Simulation summary

triclinic InGa2Al3As4P2 (P1, triclinic) by GFN1-xTB (tight binding) → bulk modulus B_0 54 GPa
trigonal In2AlNP2 (P3m1, trigonal) by MACE-MPA-0 (machine-learned potential) → bulk modulus B_0 82 GPa
tetragonal FeCo2Ni (I-4m2, tetragonal) by EAM (force field) → bulk modulus B_0 161 GPa
rhombohedral ZnHfO3 (R3c, rhombohedral) by MACE-MPA-0+D3(BJ) (machine-learned potential) → bulk modulus B_0 127 GPa
ScGaIn2O6 (R3) by LDA → bulk modulus B_0 195 GPa
orthorhombic Sn3WO8 (Immm, orthorhombic) by PET-OMat-S (machine-learned potential) → bulk modulus B_0 184 GPa
cubic FeNi3O4 (Pm-3m, cubic) by PET-OMat-S (machine-learned potential) (remark: not the ground state) → bulk modulus B_0 186 GPa
tetragonal HfNi2GaAs (I4mm, tetragonal) by MACE-MPA-0 (machine-learned potential) → bulk modulus B_0 151 GPa
monoclinic PdNi (C2/m, monoclinic) by EAM (force field) → bulk modulus B_0 155 GPa
triclinic SnGeSi2O8 (P1, triclinic) by rigid-ion Morse (force field) → bulk modulus B_0 23 GPa
orthorhombic NiPtAl14 (Cmmm, orthorhombic) by EAM (force field) → bulk modulus B_0 76 GPa
hexagonal SnMoS4 (P-6m2, hexagonal) by PET-OMat-S+D3(BJ) (machine-learned potential) → bulk modulus B_0 52 GPa
GeC3 (P-4m2) by GFN1-xTB (tight binding) → bulk modulus B_0 291 GPa
rhombohedral GaSc2AlO6 (R3, rhombohedral) by SevenNet-0 (machine-learned potential) → bulk modulus B_0 178 GPa
monoclinic WMoIn2As2 (C2/m, monoclinic) by PET-OMat-S (machine-learned potential) → bulk modulus B_0 98 GPa
monoclinic Ge3Si11C2 (Cm, monoclinic) by MACE-MPA-0 (machine-learned potential) → bulk modulus B_0 73 GPa
rock-salt TiC (Fm-3m, cubic) by r²SCAN → bulk modulus B_0 263 GPa [experiment: bulk modulus 242 GPa (cubic, polycrystal, 293 K)]
orthorhombic MgCdZnO3 (Cmc21, orthorhombic) by SevenNet-l3i5 (machine-learned potential) → bulk modulus B_0 107 GPa
cubic BaSrZrTiO6 (F-43m, cubic) by PBE → bulk modulus B_0 159 GPa
monoclinic Cd2Hg3ZnSe3Te3 (Cm, monoclinic) by SevenNet-l3i5 (machine-learned potential) → bulk modulus B_0 38 GPa
TaW3Mo (Fmm2) by PET-OMat-S (machine-learned potential) → bulk modulus B_0 264 GPa
trigonal CaV2As2 (P-3m1, trigonal) by PBE → bulk modulus B_0 84 GPa
rhombohedral MgInAlO4 (R3m, rhombohedral) by SevenNet-l3i5 (machine-learned potential) → bulk modulus B_0 151 GPa
SnGeSeTe (R3m) by PBE → bulk modulus B_0 33 GPa
monoclinic SnGeSiN4 (P21/m, monoclinic) by PBEsol → bulk modulus B_0 176 GPa
trigonal KTlTiF6 (P3m1, trigonal) by PBEsol → bulk modulus B_0 30 GPa
trigonal AuCuSn2 (P-3m1, trigonal) by PET-MAD-S 1.6 (machine-learned potential) → bulk modulus B_0 82 GPa
LiNbO3-type LiTaO3 by PET-MAD-S 1.6 (machine-learned potential) → bulk modulus B_0 127 GPa [experiment: bulk modulus 125.9 GPa (single crystal, 298 K, constant E, Reuss value from measured single-crystal elastic constants)]
Al4In4Te2Se3S3 (P3m1) by MACE-MPA-0+D3(BJ) (machine-learned potential) → bulk modulus B_0 30 GPa
orthorhombic SnPtSe4 (Imma, orthorhombic) by PET-OMat-S (machine-learned potential) → bulk modulus B_0 35 GPa
tetragonal In3Al2P5 (I-4m2, tetragonal) by PBEsol → bulk modulus B_0 75 GPa
Zn3CdS3Se (Amm2) by MACE-MPA-0 (machine-learned potential) → bulk modulus B_0 59 GPa